PBEsol on r²SCAN geometries predicts that (0001) intrinsic stacking fault of type I1 with an B interstitial in Ru in No. 194 (remark: not checked against measurements) has a defect–fault interaction energy at the energetically preferred fault site, negative if attractive of -0.819 eV.
HSE06 on r²SCAN geometries gives Ge substituting for C at the (110) antiphase boundary in SiC in No. 216 (after sliding sideways from the ideal structure, charge 0) (remark: not checked against measurements; the reference site may not be converged) a ΔE_seg (site adjacent to the fault plane, nearest position, negative = segregation favored) of -2.266 eV.